DFT results

Within optB88-vdW, ordered Hf0.75Ti0.25O2 [#121] (remark: doubtful: the cell and its end members may not have kept one structure) is found to have an energy of mixing from HfO2 and TiO2 in the P42/nmc structure of -27.79 meV/atom.

ordered Hf0.25Ti0.75O2 [#121] was studied in PET-MAD-S 1.6 (machine-learned potential) (remark: doubtful: the cell and its end members may not have kept one structure), where its energy of mixing from HfO2 and TiO2 in the P42/nmc structure equals -13.98 meV/atom.